Calculated properties

| crystal | space group | system | theory | remark | result |
|---|---|---|---|---|---|
| Ir<sub>3</sub>Mo | No. 194 | Ag incorporated on the Mo sublattice, 1 in 6 | PET-MAD-S 1.6 (machine-learned potential) | - | substitutional energy 2.53 eV |
| CrPd3Cu3 | P63/m | (0001) surface, 8.8 Å film | GGA-PBEsol | not the ground state | N(E) within ~0.2 eV of E<sub>F</sub> 0.897 states/eV per atom; spin polarization around the Fermi energy 46.78 %; highest spin magnetic moment among all atomic sites 3.272 Bohr magnetons |
| ScCu9Ga2 | R-3m | In substituting for Ga, 1 in 8 | r²SCAN | - | substitutional energy -0.19 eV |
| GeMg<sub>2</sub>O<sub>8</sub>Sn<sub>2</sub> | No. 12 | - | GGA-PBEsol | - | electron effective mass 0.29 m_e |
| S<sub>2</sub>Se<sub>2</sub>SnV | No. 164 | - | rVV10 | - | N(E) within ~0.4 eV of E<sub>F</sub> 0.422 states/eV per atom; spin polarization around the Fermi energy 71.48 %; highest spin magnetic moment among all atomic sites 1.216 Bohr magnetons |
| MgMoO<sub>4</sub>Sc | No. 74 | Ta incorporated on the Mo sublattice, 25% Ta | mTASK | - | N(E) within ~0.4 eV of E<sub>F</sub> 0.321 states/eV per atom |
| Heusler HfPd<sub>2</sub>Sn(110) surface | - | 9.2 Å film | HISS | - | vacuum work function 4.33 eV |
| NbSn<sub>5</sub> | No. 51 | vanadium incorporated on the Nb sublattice, 1 in 4 | GGA-PBEsol | - | substitutional energy 0.44 eV |
| BCa<sub>2</sub>Rh<sub>6</sub> | No. 225 | neutral Rh-site vacancy, 36-atom cell, from the pure elements | SCAN+rVV10 | doubtful: it includes the strain energy of another functional's geometry | E<sub>f</sub> 1.42 eV |
| MgCN2 | P63/mmc | Au substituting for Mg, 1 in 18 | DD-RSH-CAM | doubtful | calculated widest DOS gap near the Fermi level E<sub>F</sub> 3.372 eV |
| CrV<sub>7</sub>(100) surface | No. 139 | 8.3 Å film | HSE | - | vacuum work function 4.95 eV |
| Sn3P2Se6 | P-3 | - | PET-OMAD-S (machine-learned potential) | - | C<sub>44</sub> 20.79 GPa; VRH Poisson's ratio 0.362; longitudinal wave speed c<sub>L</sub> in a polycrystal 3.175 km s⁻¹; isotropic aggregate V<sub>S</sub> 1.475 km s⁻¹; Θ<sub>D</sub> (elastic) 166.4 K |
| Cu<sub>4</sub>PdY<sub>5</sub>(101) surface | No. 123 | 10.1 Å film | HSE | - | vacuum work function 3.42 eV |
| FeGe<sub>8</sub>La<sub>4</sub>Rh<sub>2</sub>Ru | No. 8 | - | GGA-PBEsol | - | E<sub>f</sub> -0.77 eV atom⁻¹ |
| AsIn<sub>3</sub>P<sub>2</sub>(100) surface | No. 5 | 12.6 Å film | GW (G0W0@r²SCAN) | - | calculated direct gap E<sub>g</sub>,dir 1.819 eV |
| Ca<sub>3</sub>Mg<sub>7</sub>Zn<sub>4</sub> | No. 12 | In incorporated on the Mg sublattice (3-fold site), 1 in 21 | SOGGA | doubtful: it includes the strain energy of another functional's geometry | substitutional energy -0.53 eV |
| Co<sub>4</sub>Fe<sub>5</sub>Ni | No. 83 | neutral Fe-site vacancy (next to 8 Co), 30-atom cell | r²SCAN | - | N(E) within ~0.4 eV of E<sub>F</sub> 0.547 states/eV per atom; spin polarization around the Fermi energy -54.23 %; total spin moment m<sub>s</sub> of the cell 64.55 Bohr magnetons; highest spin magnetic moment among all atomic sites 2.999 Bohr magnetons |
| CuO<sub>6</sub>Y<sub>3</sub>(110) surface | No. 2 | 8.6 Å film | HSE | - | ⟨d<sub>NN</sub>⟩ 2.012 Å; extent of the slab's atomic coordinates along the surface normal 7.598 Å; minimum distance between any two atoms 1.822 Å |
| AsLi(001) surface | No. 14 | 9.4 Å film | GGA-PBEsol | - | E<sub>vac</sub> − E<sub>VBM</sub> 3.94 eV |
| RhRu<sub>5</sub>(11-20) surface | No. 187 | 5.4 Å film | r²SCAN | - | ⟨d<sub>NN</sub>⟩ 2.513 Å; extent of the slab's atomic coordinates along the surface normal 3.960 Å; minimum distance between any two atoms 2.468 Å |
| Li<sub>2</sub>Na<sub>2</sub>PbSb<sub>2</sub> | - | film, in (10-11) orientation,, about 8 Å thick (on the ordered crystal's own axes), with Ag for the outermost Li | GGA-PBEsol | - | ⟨d<sub>NN</sub>⟩ 2.825 Å; geometric thickness (center to center of the outermost atoms) 6.198 Å; nearest-neighbour distance from a substitution site to the rest of the slab 2.660 Å |
| PtZn3 | I4/mmm | (100) surface, 9.5 Å film | r²SCAN+SOC | - | vacuum work function 4.56 eV |
| Al<sub>8</sub>Cu<sub>3</sub>Ru | No. 21 | neutral Ru-on-Cu antisite (site 1 of 3), 36-atom cell | GGA-PBEsol | - | N(E) within ~0.4 eV of E<sub>F</sub> 0.405 states/eV per atom |
| GaIn<sub>5</sub>Sb<sub>6</sub> | No. 1 | neutral Ga-on-Sb antisite (site 1 of 3), 36-atom cell | r²SCAN | - | mean radial shift ⟨Δr⟩ of the defect's first neighbours (negative if inward) -0.188 Å; maximum atomic displacement in the host lattice 0.213 Å |